First-principles data

1. Si(001)-(2×1):H, reaction Si3H8(g) + H* → SiH3* + Si2H6(g) (exchange with a surface group; the molecule's Si atom gives one of its own H atoms to the leaving group, and takes the surface's) at a surface Si atom, A = 2.36 nm² per surface cell: r2SCAN+rVV10 (remark: not checked against measurements) activation energy with respect to the adsorbed reactant 1.87 eV, energy of the transition state above the separated reactants 1.44 eV, reverse barrier height with respect to the products in their adsorbed state 1.94 eV, overall energy barrier including desorption (largest rise from any state to a later one) 1.87 eV
2. amorphous SiO₂ with 4.1 × 10¹⁴ OH groups/cm², reaction O-H* + SiH2Me2 → O-SiHMe2* + H2 (first ligand exchange), in-plane supercell area of 1.45 nm²: HSE06-D3(BJ)//r2SCAN+rVV10 (remark: r2SCAN+rVV10 missed its lab check on barriers; one patch of a glass that a learned potential made) ΔE‡ relative to the adsorbed reactants 1.68 eV, ΔETS (vs. separated reactants) 0.96 eV, back-reaction barrier from the surface-bound products 2.26 eV, overall energy barrier including desorption (largest rise from any state to a subsequent one) 1.68 eV
3. Si₀.₅Ge₀.₅(100) fully covered by OH–Si–Ge–H dimers, with the adsorbates on alternating sides of the row, etch step (*Ge)2(*GeH)Si(OH) + HCl(g) → (*Ge)2(*GeH)SiCl + H2O(g) (HCl replacing OH), Si site with initial bond lengths Si-O 1.66 Å and Si-Ge 2.39, 2.39, 2.46 Å, breaking the 1.66 Å bond, 1.22 nm² cell: HSE06-D3(BJ)//r2SCAN+rVV10 with a CCSD(T) cluster correction (remark: r2SCAN+rVV10 missed its lab check on barriers; one random arrangement of the alloy) reaction barrier measured from the adsorbed initial state 0.92 eV, ΔETS vs. isolated reactants 0.53 eV, energy barrier for the back reaction from the adsorbed product complex 1.12 eV
4. a-Si₃N₄ with 4.3 NH₂/nm² and 4.3 NH/nm², reaction N-H* + HfCpCl3 → N-Hf(C5H5)Cl2* + HCl (HfCpCl3 = trichloro(cyclopentadienyl)hafnium), A = 1.16 nm² per cell: ωB97M-V//r2SCAN+rVV10 (remark: r2SCAN+rVV10 missed its lab check on barriers; its edge-sharing tetrahedra may be unusually reactive; one patch of a glass that a learned potential made; the slab has a lower form) energy barrier with respect to the adsorbed state 0.93 eV, saddle-point energy relative to the isolated reactants -0.72 eV, largest Ea from a path minimum 1.05 eV